Q: What does GW (G0W0@HSE06) give for NaGeP (P3m1)?
A: The theoretical energy gap is 1.57 eV.